{"compound": "AgScAs2", "space_group": "#129", "method": "r²SCAN", "formation energy [eV per atom]": -0.70}
{"compound": "IrRu", "space_group": "#187", "method": "r²SCAN+SOC", "remark": "doubtful: it includes the strain energy of another functional's geometry", "formation energy [eV per atom]": -0.01}
{"compound": "Ni2RuFe5Co8", "space_group": "#42", "method": "SevenNet-l3i5 (machine-learned potential)", "formation energy [eV per atom]": -0.02}
{"compound": "SnNi4GeS8", "space_group": "#216", "method": "GGA-PBEsol", "formation energy [eV per atom]": -0.34}
{"compound": "SnZnAgCuS4", "space_group": "#4", "method": "PET-OMat-S (machine-learned potential)", "formation energy [eV per atom]": -0.39}
{"compound": "Ti2ZnAl3", "space_group": "P63/mmc", "method": "PET-OMAD-S (machine-learned potential)", "formation energy [eV per atom]": -0.35}
{"compound": "Zn2AgSc", "space_group": "#216", "method": "PET-OMat-S (machine-learned potential)", "formation energy [eV per atom]": -0.27}
{"compound": "Na2ZrSe3", "space_group": "C2/m", "method": "r²SCAN", "remark": "doubtful: it includes the strain energy of another functional's geometry", "formation energy [eV per atom]": -1.56}